DFT results

According to PBEsol on r²SCAN geometries, one impact of a neutral 50 eV Ar atom on Si(100)-(2×1) surface with all dimers doubly occupied by Cl (one per dimer atom) (incident at 30° from the normal, on a line that passes 1.19 Å from Cl 1.9 Å above the top and 1.03 Å from Si 1.2 Å below the top, slab at 0 K) (remark: not checked against measurements; one trajectory, not a mean) has an E(relaxed slab) + E(departed species at rest) − E(initial slab) − E(free projectile) of 6.46 eV.
At the RPBE on r²SCAN geometries level, one impact of a neutral 25 eV Ar atom on slab of Si₀.₅Ge₀.₅(100)-(2×1) with one H at each end of every surface dimer (incident along the surface normal, on a trajectory passing 0.67 Å from the H atom 1.4 Å above the top and 1.18 Å from the Ge atom at the top, substrate at 0 K) (remark: not checked against measurements; a longer run might end differently; one trajectory, not a mean) shows a lasting energy change of the relaxed slab holding the Ar and whatever left it, at rest, relative to the untouched slab and the free projectile of 9.30 eV.